Relaxed structures from a DFT study of these cases:
- an O vacancy with added H and F near the interface of amorphous HfO2 on amorphous SiO2
- an O vacancy near the interface of amorphous HfO2 on amorphous SiO2

They can include metastable forms and reference structures, such as a clean host or a free molecule. Learned potentials proposed many of the starting structures, and made any amorphous part.

A periodic cell (FHHf40O149Si35, charge +2), relaxed in r2SCAN:
226
Lattice="11 0 0 0 11 0 0 0 24.3671" pbc="T T T"
O 7.054 3.7 0.123
Hf 8.04 7.357 0.137
Si 8.013 2.381 0.209
Hf 3.295 10.749 0.231
O 0.804 8.68 0.493
O 1.222 3.286 0.572
O 7.044 1.253 0.942
Hf 4.351 7.599 0.895
O 9.333 2.81 1.098
Hf 10.633 4.633 1.14
O 6.261 8.024 1.249
O 1.594 0.267 1.277
Hf 10.807 10.314 1.265
O 9.058 8.726 1.381
O 8.744 5.835 1.473
Hf 7.277 10.083 1.471
O 3.982 0.871 1.874
O 3.385 9.253 1.888
O 9.071 0.146 1.972
Hf 2.241 2.109 2.063
O 0.678 5.895 2.285
O 4.213 3.365 2.502
O 3.477 6.694 2.477
Hf 5.681 1.944 2.674
O 5.837 10.778 2.915
O 0.228 1.548 2.978
O 7.403 3.009 2.98
O 0.234 9.128 2.952
Hf 9.275 1.89 3.091
O 9.847 4.146 3.236
Hf 7.925 4.966 3.162
Hf 1.676 7.651 3.191
O 7.578 9.157 3.298
O 1.645 3.543 3.416
Hf 9.371 8.298 3.388
Hf 3.725 10.456 3.497
O 5.999 5.49 3.611
Hf 4.009 5.059 3.651
O 2.579 1.024 3.941
Hf 0.417 5.02 4.314
O 8.362 6.671 4.306
O 8.191 0.604 4.356
O 10.949 7.126 4.402
O 2.757 8.762 4.492
O 5.396 1.673 4.622
O 2.225 5.997 4.609
Hf 6.685 10.123 4.826
Hf 1.125 2.007 4.958
O 9.991 2.331 5.193
O 4.692 10.176 5.22
O 3.892 3.878 5.331
O 9.307 9.108 5.296
O 7.653 4.427 5.444
O 6.181 8.193 5.433
O 0.277 0.181 5.629
Hf 6.583 6.238 5.614
O 4.529 6.279 5.567
O 1.269 3.883 5.837
O 10.197 5.314 6.019
Hf 9.197 0.376 6.072
Hf 4.16 8.347 6.099
Hf 9.838 7.319 6.18
Hf 4.451 2.175 6.294
Hf 9.098 3.639 6.547
O 2.427 1.621 6.612
Hf 2.762 5.142 6.568
O 7.306 10.663 6.696
O 8.076 6.793 7.068
Hf 0.832 10.094 7.146
O 8.379 1.857 7.186
O 0.435 8.046 7.176
O 3.17 7.007 7.422
O 2.768 9.657 7.351
O 4.878 0.543 7.523
O 5.902 2.875 7.572
O 9.835 10.305 7.748
O 5.095 8.715 7.902
O 3.408 3.681 7.956
O 0.017 3.038 8.058
O 1.237 5.53 8.057
O 5.812 5.779 8.132
Hf 6.757 0.985 8.205
Hf 1.834 2.238 8.475
O 8.837 4.288 8.474
O 0.916 0.427 8.646
Hf 1.727 7.42 8.746
Hf 7.773 6.022 8.928
Hf 3.988 10.321 8.896
Hf 5.122 4.004 9.205
Hf 10.824 4.633 9.263
Hf 4.927 7.372 9.367
O 3.319 1.234 9.523
O 9.698 6.468 9.547
O 6.037 10.446 9.611
O 8.429 1.059 9.658
O 3.225 8.481 9.697
O 0.48 8.945 9.652
Hf 10.121 10.822 9.701
O 3.784 5.788 9.896
O 6.944 7.572 9.909
O 5.979 2.187 10.032
O 6.902 4.602 10.194
O 1.396 3.554 10.295
O 1.108 6.33 10.518
Hf 7.994 2.889 10.554
O 9.098 9.269 10.688
O 9.845 3.694 10.917
Hf 10.534 7.766 10.89
Hf 7.077 9.402 10.945
O 4.015 3.632 10.988
O 10.909 0.931 11.085
Hf 4.193 1.665 11.356
Hf 2.589 5.048 11.376
O 5.153 8.39 11.426
O 3.743 10.581 11.415
Hf 0.293 2.623 11.917
F 9.011 6.627 12.209
O 7.261 10.895 12.196
Si 4.239 9.38 12.319
O 2.436 1.975 12.412
O 7.885 2.427 12.425
O 0.32 8.002 12.677
O 5.434 1.689 12.909
O 3.481 6.037 12.853
O 0.997 4.395 12.962
O 7.34 8.295 13.037
Si 6.984 1.23 13.058
O 3.159 8.498 13.418
O 5.216 9.912 13.524
Si 8.365 7.169 13.603
H 5.058 3.421 13.718
O 1.977 10.757 13.726
Si 1.879 1.375 13.847
O 0.354 1.864 13.783
Si 3.884 6.962 14.063
O 9.597 4.243 14.207
Si 0.075 7.686 14.23
Si 6.231 8.847 14.174
O 7.669 5.947 14.328
O 4.889 4.123 14.368
Si 0.205 4.619 14.398
O 5.384 7.48 14.357
O 9.48 7.894 14.481
O 7.392 0.983 14.6
Si 2.293 9.463 14.573
O 0.423 6.198 14.668
O 2.797 1.851 15.061
O 0.993 8.697 15.089
Si 8.37 4.726 15.188
O 7.127 9.457 15.342
O 3.316 6.654 15.528
O 7.142 3.789 15.686
O 3.335 9.676 15.75
Si 5.503 3.826 15.84
O 0.662 3.9 15.753
Si 7.653 10.963 15.806
O 9.193 0.035 16.285
O 4.907 2.446 16.467
O 9.152 5.295 16.469
Si 3.348 2.025 16.578
O 4.918 4.987 16.805
O 0.298 1.52 16.903
Si 4.134 6.387 16.946
O 6.751 0.326 17.079
Si 0.838 3.059 17.118
O 5.275 7.482 17.258
Si 3.295 10.102 17.325
O 3.044 0.674 17.396
O 2.439 3.11 17.355
Si 10.006 0.736 17.511
O 4.722 9.857 17.941
Si 8.828 5.701 18
O 7.461 6.494 18.002
O 3.072 6.566 18.148
O 2.258 9.143 18.083
O 9.14 1.864 18.311
Si 6.177 10.4 18.257
O 0.077 3.619 18.439
O 10.02 6.625 18.529
Si 6.382 7.56 18.451
O 7.047 9.044 18.463
O 10.368 10.601 18.602
O 8.614 4.377 18.888
Si 2.542 7.843 19.029
Si 9.66 3.178 19.123
O 6.048 0.278 19.573
O 1.185 7.4 19.694
O 5.837 7.156 19.924
Si 10.622 7.206 19.9
Si 9.937 10.226 20.125
O 3.561 8.317 20.203
O 9.944 8.625 20.279
O 8.469 10.773 20.501
O 9.728 2.928 20.732
Si 7.08 0.545 20.759
O 7.267 2.134 20.836
Si 4.722 7.551 21.038
O 10.406 6.142 21.106
O 10.994 10.938 21.123
Si 8.406 2.899 21.681
O 4.011 6.253 21.687
O 6.373 0.025 22.104
O 7.847 4.36 22.068
O 5.435 8.525 22.151
O 1.038 7.504 22.549
Si 0.467 0.345 22.602
O 1.015 1.883 22.604
Si 10.665 6.577 22.648
O 5.223 4.195 22.701
O 2.617 4.117 22.776
Si 3.909 5.135 22.871
O 1.761 10.287 22.942
Si 6.131 9.727 22.999
O 8.581 2.068 23.079
Si 6.697 4.631 23.189
O 9.435 7.452 23.16
Si 1.992 2.816 23.516
Si 1.618 8.658 23.487
O 6.746 6.17 23.593
O 10.808 5.341 23.696
O 10.444 0.006 23.777
O 3.204 8.597 23.828
O 7.496 9.325 23.785
O 3.1 1.799 24.136
O 3.941 5.926 24.276
O 5.244 10.218 24.291

A periodic cell (FHHf40O149Si35, charge +2), relaxed in r2SCAN:
226
Lattice="11 0 0 0 11 0 0 0 24.3671" pbc="T T T"
O 7.048 3.648 0.107
Hf 8.028 7.348 0.137
Si 8.025 2.336 0.183
Hf 3.251 10.718 0.258
O 0.794 8.609 0.496
O 1.179 3.286 0.586
O 7.063 1.198 0.913
Hf 4.329 7.581 0.928
O 9.343 2.789 1.062
Hf 10.596 4.66 1.149
O 1.533 0.232 1.34
O 8.715 5.74 1.34
O 6.248 8.02 1.267
Hf 10.784 10.21 1.258
O 9.046 8.664 1.456
Hf 7.33 10.074 1.521
O 3.95 0.84 1.87
O 3.393 9.246 1.897
O 9.127 0.16 2.001
Hf 2.231 2.124 2.069
O 4.187 3.305 2.404
O 0.577 5.956 2.357
O 3.404 6.685 2.486
Hf 5.682 1.91 2.598
O 7.411 2.938 2.916
O 5.853 10.788 2.892
O 0.288 1.726 3.039
Hf 7.822 4.92 3.018
O 0.224 9.095 3.003
Hf 9.312 1.923 3.104
O 9.806 4.177 3.225
Hf 1.662 7.638 3.271
O 1.802 3.691 3.411
O 7.658 9.256 3.387
O 5.876 5.427 3.473
Hf 3.695 10.473 3.507
Hf 3.85 4.948 3.568
Hf 9.389 8.284 3.552
O 2.607 1.091 3.967
O 8.24 6.645 4.065
O 8.275 0.64 4.404
Hf 0.349 5.07 4.374
O 2.746 8.814 4.511
O 5.459 1.706 4.576
O 2.2 6.043 4.649
O 10.925 7.129 4.598
Hf 6.688 10.229 4.847
Hf 1.155 2.098 4.992
O 10.003 2.442 5.227
O 4.694 10.255 5.2
O 3.924 3.952 5.338
O 7.556 4.429 5.286
Hf 6.573 6.328 5.393
O 6.17 8.288 5.362
O 9.334 8.993 5.496
O 0.312 0.264 5.627
O 4.548 6.354 5.653
O 1.289 3.962 5.855
Hf 9.264 0.433 6.13
O 10.138 5.32 6.103
Hf 4.17 8.425 6.12
Hf 4.51 2.227 6.231
Hf 8.927 3.717 6.485
Hf 9.891 7.313 6.538
O 2.489 1.704 6.615
Hf 2.807 5.256 6.603
O 7.38 10.686 6.718
O 7.905 6.662 6.991
Hf 0.968 10.145 7.105
O 8.437 1.895 7.222
O 2.908 9.852 7.188
O 0.605 8.147 7.29
O 4.956 0.642 7.461
O 5.991 2.916 7.532
O 3.202 7.105 7.552
O 9.965 10.389 7.795
O 5.11 8.829 7.88
O 3.441 3.777 7.968
O 0.079 2.989 8.108
O 1.28 5.572 8.088
Hf 6.826 0.997 8.202
O 5.65 5.769 8.412
Hf 1.913 2.283 8.491
O 8.844 4.328 8.457
O 1.144 0.359 8.71
Hf 4.002 10.475 8.837
O 9.786 6.75 8.854
Hf 7.688 6.046 8.98
Hf 1.74 7.416 8.996
Hf 5.189 3.894 9.167
Hf 10.817 4.633 9.155
Hf 4.834 7.479 9.3
O 3.469 1.428 9.52
O 6.068 10.518 9.52
O 3.163 8.766 9.636
O 8.485 1.026 9.68
O 6.885 7.743 9.685
Hf 10.24 10.758 9.754
O 0.407 8.884 9.887
O 6.036 2.155 10.069
O 3.317 6.247 10.072
O 6.933 4.498 10.154
O 1.43 3.615 10.31
Hf 8.073 2.847 10.562
O 0.766 6.26 10.643
Hf 10.162 7.571 10.704
O 9.022 9.306 10.69
O 9.876 3.744 10.882
Hf 7.006 9.469 10.874
O 4.068 3.807 10.953
F 8.543 6.31 11.005
O 10.947 0.987 11.087
O 5.161 8.406 11.298
Hf 4.285 1.778 11.394
Hf 2.539 5.087 11.445
O 4.003 10.737 11.369
Hf 0.31 2.69 11.888
Si 4.187 9.367 12.18
O 7.065 10.917 12.214
O 2.464 2.047 12.337
O 7.985 2.377 12.446
O 2.843 8.701 12.815
O 9.96 7.288 12.863
O 5.485 1.929 13.011
O 1.075 4.426 13.041
O 3.556 5.863 13.04
Si 6.98 1.268 13.089
O 7.375 8.207 13.085
O 5.099 9.656 13.532
Si 8.497 7.232 13.731
Si 1.944 1.511 13.808
O 0.409 1.95 13.773
H 5.157 3.859 13.827
O 2.138 10.933 13.907
O 7.867 5.806 14.115
Si 6.173 8.673 14.185
Si 2.219 9.375 14.163
O 9.752 4.106 14.305
O 0.723 8.796 14.337
Si 4.337 6.07 14.388
Si 10.775 7.543 14.38
Si 0.33 4.566 14.502
O 5.465 7.232 14.484
O 7.402 0.944 14.616
O 5.082 4.468 14.599
O 0.47 6.184 14.789
O 2.887 2.222 14.9
O 9.309 7.813 15.04
Si 8.493 4.684 15.15
O 7.04 9.415 15.323
O 3.089 9.094 15.487
O 7.26 3.737 15.686
O 3.535 6.152 15.779
Si 7.7 10.872 15.769
O 0.821 3.915 15.888
Si 5.693 3.75 16.081
O 9.274 10.935 16.177
O 4.995 2.327 16.329
Si 3.407 1.912 16.397
O 9.165 5.344 16.439
O 3.038 0.401 16.779
O 0.346 1.448 16.839
Si 3.345 9.828 16.919
O 6.97 0.27 17.143
Si 0.951 2.934 17.174
O 5.143 4.75 17.206
Si 4.218 6.112 17.265
O 4.872 9.817 17.342
Si 10.036 0.67 17.425
O 2.56 2.835 17.422
O 5.285 7.28 17.528
Si 8.963 5.699 18.002
O 2.483 8.997 17.988
O 7.626 6.526 18.149
Si 6.15 10.323 18.146
O 9.178 1.833 18.191
O 3.073 6.36 18.368
O 0.204 3.453 18.517
O 10.224 6.559 18.489
Si 6.453 7.458 18.646
O 6.953 8.988 18.582
O 10.385 10.573 18.563
O 8.746 4.336 18.822
Si 9.714 3.083 19.09
Si 2.644 7.796 19.073
O 5.864 0.184 19.468
O 1.235 7.585 19.756
Si 10.685 7.226 19.887
O 5.967 7.008 20.122
Si 9.874 10.201 20.068
O 3.728 8.282 20.18
O 9.873 8.593 20.199
O 8.377 10.749 20.324
Si 6.958 0.461 20.631
O 9.651 2.8 20.689
O 7.164 2.048 20.762
O 10.444 6.153 21.08
Si 4.776 7.473 21.133
O 10.882 10.895 21.134
Si 8.314 2.796 21.622
O 3.953 6.219 21.729
O 7.778 4.267 22.011
O 6.33 10.908 21.996
O 5.441 8.433 22.27
O 1.03 7.494 22.533
Si 0.401 0.299 22.605
O 0.95 1.843 22.617
Si 10.657 6.57 22.641
O 5.19 4.165 22.727
O 2.581 4.077 22.797
Si 3.87 5.094 22.915
O 1.712 10.254 22.943
O 8.519 1.993 23.032
Si 6.115 9.711 23.025
O 9.419 7.444 23.144
Si 6.683 4.587 23.177
Si 1.924 2.786 23.533
Si 1.607 8.628 23.49
O 6.766 6.127 23.576
O 10.82 5.344 23.689
O 3.187 8.574 23.845
O 7.487 9.348 23.826
O 10.395 10.941 23.788
O 3.024 1.769 24.165
O 5.191 10.26 24.249
O 3.924 5.892 24.314

A periodic cell (FHHf40O149Si35), relaxed in r2SCAN:
226
Lattice="11 0 0 0 11 0 0 0 24.3671" pbc="T T T"
O 7.051 3.723 0.061
Si 7.985 2.39 0.184
Hf 8.05 7.36 0.162
Hf 3.341 10.794 0.193
O 1.245 3.263 0.549
O 0.844 8.757 0.591
O 7.002 1.286 0.91
Hf 4.343 7.624 0.891
O 9.315 2.812 1.055
Hf 10.611 4.609 1.147
O 1.664 0.31 1.217
O 6.261 8.012 1.207
O 9.05 8.734 1.384
Hf 10.838 10.458 1.392
O 8.734 5.835 1.476
Hf 7.268 10.116 1.463
O 3.99 0.928 1.845
O 3.467 9.308 1.843
O 9.002 0.176 1.944
Hf 2.235 2.121 2.082
O 0.667 5.874 2.261
O 4.151 3.407 2.519
O 3.458 6.729 2.457
Hf 5.651 1.987 2.695
O 0.16 1.36 2.855
O 5.836 10.828 2.91
O 7.384 3.035 2.952
O 0.203 9.18 2.99
Hf 9.248 1.901 3.097
O 9.829 4.134 3.21
Hf 7.919 4.987 3.216
Hf 1.63 7.664 3.175
O 7.548 9.172 3.274
O 1.489 3.455 3.409
Hf 9.339 8.315 3.384
Hf 3.728 10.473 3.481
O 5.999 5.516 3.628
Hf 4.021 5.122 3.68
O 2.546 1.025 3.914
O 8.201 0.618 4.335
Hf 0.399 5.013 4.313
O 8.365 6.7 4.302
O 10.938 7.141 4.371
O 2.751 8.785 4.41
O 5.366 1.733 4.624
O 2.2 5.999 4.566
Hf 6.669 10.127 4.827
Hf 1.138 1.983 5.017
O 10.042 2.334 5.135
O 4.681 10.193 5.195
O 3.835 3.898 5.301
O 9.289 9.139 5.278
O 7.704 4.458 5.433
O 6.157 8.188 5.375
O 4.503 6.284 5.567
O 0.327 0.164 5.725
Hf 6.564 6.263 5.68
O 1.253 3.897 5.822
Hf 9.237 0.326 6.048
O 10.21 5.356 6.01
Hf 4.106 8.375 6.107
Hf 9.859 7.361 6.185
Hf 4.458 2.236 6.343
O 2.42 1.659 6.64
Hf 9.158 3.649 6.564
Hf 2.735 5.158 6.584
O 7.319 10.686 6.644
O 8.084 6.866 7.043
O 8.435 1.866 7.087
O 0.429 8.075 7.19
O 2.797 9.689 7.333
Hf 0.874 10.117 7.311
O 3.079 7.038 7.362
O 4.904 0.628 7.475
O 5.913 2.997 7.583
O 5.137 8.681 7.808
O 9.79 10.326 7.776
O 0.036 3.076 8.045
O 3.414 3.707 7.955
Hf 6.788 1.085 8.113
O 1.237 5.518 8.057
O 5.832 5.789 8.066
Hf 1.865 2.222 8.537
O 8.829 4.296 8.469
O 0.826 0.507 8.753
Hf 1.724 7.416 8.803
Hf 7.746 6.043 8.886
Hf 4.27 10.219 8.958
Hf 5.099 4.076 9.234
Hf 10.831 4.654 9.27
O 9.708 6.492 9.444
Hf 4.958 7.454 9.422
O 6.335 10.659 9.429
O 3.334 1.227 9.555
O 8.483 1.294 9.602
O 0.445 8.96 9.622
O 3.187 8.491 9.674
Hf 9.963 10.899 9.731
O 3.747 5.803 9.919
O 7.004 7.556 9.925
O 5.956 2.269 10.071
O 6.876 4.677 10.216
O 1.4 3.548 10.309
O 1.062 6.298 10.517
Hf 7.957 2.964 10.61
O 8.972 9.329 10.661
Hf 10.366 7.841 10.797
Hf 6.774 9.379 10.864
O 3.985 3.646 11.041
O 9.845 3.727 10.95
O 10.787 0.874 11.218
Hf 4.25 1.658 11.338
O 4.211 10.514 11.306
Hf 2.577 5.082 11.393
O 5.074 8.07 11.597
Hf 0.286 2.597 11.884
F 8.885 6.534 12.123
O 7.062 10.902 12.171
O 2.406 1.808 12.336
Si 4.189 9.221 12.29
O 7.845 2.418 12.47
O 0.131 7.864 12.598
O 5.388 1.814 13.025
O 1.062 4.345 12.977
O 3.522 5.841 13.043
O 2.802 8.754 12.999
Si 6.907 1.214 13.063
O 7.255 8.168 13.11
Si 8.3 7.032 13.549
O 5.098 9.68 13.607
O 0.374 1.986 13.813
Si 1.887 1.457 13.85
H 5.078 3.823 13.868
Si 0.018 7.569 14.16
Si 6.14 8.656 14.242
O 1.944 10.902 14.155
O 9.68 4.14 14.284
O 7.658 5.742 14.25
Si 0.295 4.532 14.424
Si 4.293 6.064 14.393
Si 2.232 9.366 14.397
O 9.419 7.673 14.485
O 7.376 0.897 14.594
O 5.06 4.457 14.625
O 5.398 7.23 14.553
O 0.473 6.123 14.666
O 2.866 2.204 14.9
O 0.888 8.665 14.937
Si 8.452 4.669 15.2
O 7.042 9.364 15.389
O 3.313 9.194 15.589
O 7.254 3.701 15.79
O 0.747 3.898 15.843
O 3.488 6.142 15.791
Si 7.655 10.857 15.771
Si 5.675 3.771 16.114
O 9.216 10.929 16.237
Si 3.373 1.952 16.41
O 4.956 2.365 16.375
O 9.161 5.368 16.456
O 3.043 0.463 16.887
O 0.309 1.453 16.86
Si 3.343 9.894 17.04
O 6.874 0.298 17.111
Si 0.901 2.957 17.14
O 5.137 4.798 17.226
Si 4.22 6.166 17.251
O 2.509 2.897 17.402
Si 10.005 0.673 17.453
O 5.31 7.326 17.477
O 4.794 9.836 17.652
Si 8.959 5.716 18.017
O 2.378 9.051 18.015
O 9.149 1.839 18.226
O 7.636 6.568 18.162
Si 6.166 10.376 18.211
O 3.098 6.438 18.374
O 0.163 3.491 18.486
O 10.22 6.559 18.532
Si 6.459 7.517 18.613
O 7.005 9.037 18.576
O 10.372 10.595 18.605
O 8.713 4.353 18.834
Si 9.695 3.106 19.092
Si 2.62 7.851 19.083
O 5.929 0.257 19.521
O 1.243 7.575 19.805
Si 10.69 7.232 19.922
O 5.942 7.077 20.081
Si 9.886 10.215 20.114
O 3.706 8.364 20.176
O 9.886 8.605 20.231
O 8.394 10.761 20.402
Si 7.001 0.521 20.69
O 9.686 2.844 20.696
O 7.208 2.107 20.774
O 10.476 6.165 21.12
Si 4.762 7.543 21.103
O 10.885 10.914 21.176
Si 8.354 2.855 21.636
O 3.946 6.28 21.688
O 7.818 4.333 21.986
O 6.333 10.991 22.045
O 5.443 8.505 22.226
Si 0.424 0.343 22.637
O 0.984 1.882 22.583
O 1.033 7.515 22.646
O 5.214 4.235 22.651
Si 10.669 6.582 22.684
O 2.599 4.126 22.752
Si 3.884 5.146 22.868
O 1.724 10.29 22.933
O 8.521 2.043 23.039
Si 6.161 9.733 23.014
Si 6.7 4.653 23.133
O 9.428 7.457 23.153
Si 1.995 2.801 23.484
O 6.785 6.19 23.523
Si 1.603 8.697 23.559
O 10.783 5.321 23.695
O 3.209 8.634 23.816
O 7.535 9.35 23.77
O 10.443 0.041 23.851
O 3.154 1.787 23.99
O 3.939 5.935 24.266
O 5.295 10.253 24.297

A periodic cell (FHHf40O149Si35), relaxed in r2SCAN:
226
Lattice="11 0 0 0 11 0 0 0 24.3671" pbc="T T T"
O 7.042 3.72 0.069
Hf 8.042 7.368 0.134
Si 7.972 2.385 0.174
Hf 3.332 10.79 0.192
O 1.207 3.261 0.554
O 0.825 8.753 0.583
O 6.995 1.287 0.923
Hf 4.337 7.623 0.88
O 9.306 2.813 1.038
Hf 10.599 4.625 1.133
O 1.663 0.29 1.238
O 6.254 8.024 1.191
O 9.042 8.737 1.371
Hf 10.83 10.452 1.385
O 8.728 5.855 1.476
Hf 7.263 10.117 1.452
O 3.993 0.928 1.843
O 3.468 9.307 1.843
O 8.999 0.176 1.945
Hf 2.232 2.117 2.067
O 0.675 5.875 2.255
O 4.164 3.41 2.519
O 3.462 6.735 2.461
Hf 5.658 1.99 2.692
O 0.164 1.378 2.853
O 5.836 10.826 2.911
O 7.386 3.046 2.957
O 0.199 9.176 2.986
Hf 9.25 1.908 3.083
O 9.831 4.144 3.199
Hf 7.917 5.002 3.212
Hf 1.63 7.667 3.17
O 7.547 9.172 3.268
O 1.509 3.46 3.407
Hf 9.335 8.311 3.371
Hf 3.732 10.478 3.474
O 5.999 5.524 3.635
Hf 4.028 5.125 3.671
O 2.553 1.03 3.91
O 8.206 0.625 4.332
Hf 0.412 5.011 4.307
O 8.373 6.703 4.313
O 10.943 7.139 4.361
O 2.753 8.789 4.412
O 5.384 1.727 4.628
O 2.206 6.007 4.577
Hf 6.675 10.127 4.821
Hf 1.15 1.994 5.01
O 10.05 2.345 5.127
O 4.683 10.201 5.197
O 3.869 3.902 5.311
O 9.292 9.143 5.27
O 7.693 4.466 5.434
O 6.154 8.186 5.368
O 4.492 6.301 5.555
O 0.332 0.176 5.718
Hf 6.563 6.261 5.71
O 1.282 3.898 5.819
Hf 9.243 0.334 6.04
O 10.215 5.354 5.996
Hf 4.108 8.385 6.09
Hf 9.864 7.365 6.171
Hf 4.482 2.231 6.343
Hf 9.151 3.659 6.54
O 2.441 1.647 6.64
Hf 2.773 5.161 6.579
O 7.325 10.697 6.64
O 8.451 1.871 7.092
O 8.1 6.898 7.054
O 0.445 8.101 7.164
O 2.791 9.653 7.346
Hf 0.88 10.147 7.308
O 4.913 0.635 7.512
O 3.222 7.005 7.47
O 5.935 2.985 7.591
O 5.176 8.747 7.766
O 9.805 10.347 7.783
O 0.08 3.076 8.037
O 3.433 3.707 7.969
O 1.246 5.563 8.001
O 5.884 5.78 7.997
Hf 6.814 1.082 8.12
O 8.873 4.331 8.433
Hf 1.903 2.218 8.535
O 0.834 0.519 8.773
Hf 1.728 7.46 8.761
Hf 7.769 6.047 8.894
Hf 4.299 10.218 8.983
Hf 10.867 4.668 9.224
Hf 5.117 4.046 9.274
Hf 4.937 7.424 9.278
O 9.741 6.506 9.433
O 6.39 10.625 9.429
O 3.324 1.187 9.608
O 8.504 1.284 9.606
O 0.464 8.988 9.63
O 3.206 8.494 9.653
Hf 10.002 10.897 9.748
O 3.894 5.77 9.989
O 6.926 7.481 10
O 5.952 2.255 10.093
O 6.906 4.65 10.184
O 1.43 3.553 10.279
O 1.135 6.317 10.466
Hf 7.957 2.931 10.632
O 8.984 9.289 10.608
Hf 10.418 7.823 10.806
O 9.859 3.734 10.914
Hf 6.832 9.362 10.854
O 3.958 3.626 11.099
O 10.772 0.899 11.274
O 4.35 10.479 11.291
Hf 4.203 1.661 11.42
Hf 2.615 5.117 11.46
O 4.791 7.979 11.711
Hf 0.32 2.657 11.811
F 8.886 6.545 12.044
H 4.548 7.156 12.215
O 7.224 10.781 12.218
O 2.363 1.686 12.446
Si 4.128 9.343 12.401
O 7.838 2.351 12.459
O 0.211 7.777 12.588
O 1.142 4.39 12.878
O 5.409 1.558 12.974
O 3.607 6.034 13.045
O 2.673 9.092 13.011
Si 6.961 1.11 13.071
O 7.203 8.106 13.057
Si 8.291 6.994 13.489
O 5.138 9.671 13.643
O 0.4 2.368 13.892
Si 1.75 1.45 13.954
Si 0.029 7.408 14.141
O 7.665 5.704 14.174
O 1.259 10.94 14.176
O 9.624 4.045 14.286
Si 6.192 8.645 14.279
Si 0.281 4.29 14.381
O 9.425 7.65 14.388
Si 1.967 9.524 14.422
Si 4.342 6.03 14.496
O 7.441 0.88 14.608
O 0.385 5.936 14.588
O 5.409 7.277 14.637
O 5.035 4.57 14.683
O 2.822 1.9 15.046
O 0.897 8.472 14.976
Si 8.418 4.648 15.184
O 7.183 9.35 15.343
O 3.125 9.653 15.517
O 7.218 3.739 15.814
O 3.442 6.258 15.838
Si 7.796 10.837 15.76
O 0.737 3.899 15.902
Si 5.605 3.855 16.037
O 9.373 10.947 16.166
O 4.974 2.393 16.349
O 9.134 5.408 16.411
Si 3.429 1.956 16.549
O 0.421 1.449 16.92
Si 3.407 10.001 17.055
O 7.098 0.223 17.158
Si 0.954 2.985 17.199
O 3.171 0.568 17.316
O 5.064 4.772 17.282
Si 4.151 6.125 17.305
O 4.968 9.817 17.281
Si 10.084 0.676 17.444
O 2.562 3.007 17.423
O 5.22 7.296 17.616
Si 8.946 5.718 17.978
O 2.546 9.025 17.989
Si 6.213 10.314 18.133
O 9.207 1.842 18.186
O 7.597 6.522 18.172
O 3.018 6.378 18.436
O 10.195 6.586 18.502
O 0.208 3.481 18.556
O 6.957 8.971 18.642
O 10.383 10.578 18.6
Si 6.426 7.447 18.679
O 8.75 4.351 18.803
Si 9.713 3.101 19.085
Si 2.634 7.837 19.087
O 5.868 0.207 19.424
O 1.203 7.705 19.758
Si 10.672 7.265 19.886
Si 9.847 10.215 20.094
O 5.965 7.013 20.172
O 3.72 8.327 20.199
O 9.825 8.606 20.229
O 8.354 10.778 20.336
Si 6.929 0.486 20.609
O 9.624 2.806 20.684
O 7.125 2.072 20.751
O 10.501 6.183 21.085
Si 4.755 7.499 21.14
O 10.831 10.906 21.182
Si 8.283 2.813 21.606
O 3.905 6.255 21.713
O 7.763 4.296 21.967
O 6.272 10.92 21.959
O 5.412 8.448 22.293
Si 0.395 0.34 22.628
O 0.96 1.878 22.578
O 1.03 7.52 22.635
O 5.181 4.215 22.685
Si 10.666 6.587 22.652
O 2.563 4.12 22.766
Si 3.853 5.129 22.891
O 1.703 10.294 22.928
O 8.463 2.015 23.022
Si 6.139 9.719 22.998
Si 6.676 4.636 23.134
O 9.418 7.454 23.125
Si 1.956 2.797 23.489
O 6.78 6.172 23.526
Si 1.588 8.703 23.551
O 10.773 5.333 23.679
O 3.191 8.644 23.823
O 7.524 9.363 23.755
O 10.43 0.05 23.857
O 3.112 1.796 24.028
O 3.913 5.924 24.287
O 5.29 10.278 24.279
